Simulation summary

With r2SCAN, we obtain for the MnFeB2(100) surface in P21/m, no. 11 (top layer MnB, then FeB) a mean in-plane tensile surface stress of 2.8 N/m.

With r2SCAN, we obtain for the (001) surface of DyCuSb2 in P4/nmm (ending in Dy over Sb) a work function φ of 2.8 eV.

Calculations on the point defect Va_Te in TeSe in P1, no. 1 (1a site (0, 0, 0), most favorable growth conditions for the defect) with r2SCAN+rVV10 with HSE06 band edges (remark: further charges may be stable) yield a defect formation energy at mid-gap of 0.76 eV.

With r2SCAN+rVV10 with HSE06 band edges, we obtain for the point defect Mg_Y in YCuTe2 in P3m1, no. 156 (at the chemical potential limit most favorable to the defect) an E_form at the VBM (q = 0) of 0.56 eV and an E_form at the VBM (q = -1) of 0.58 eV.